DFT results

| Formula | System | Theory | Shortest Zn-N bond length to the leaving ligand in the reactant [Å] | max. Zn-N bond length, leaving ligand in reactant [Å] | sum of Wiberg-Mayer bond orders to the leaving ligand | net charge on the dissociating ligand in the undissociated reactant from Bader analysis [e] | D_e to unrelaxed fragments [kJ mol⁻¹] |
|---|---|---|---|---|---|---|---|
| the gas-phase reaction Zn(Me-amd)2 → Zn(Me-amd) + Me-amd | Me-amd: N,N'-dimethylacetamidinato | PBE0-D3(BJ) | 2.025 | 2.028 | 0.49 | -0.61 | 380 |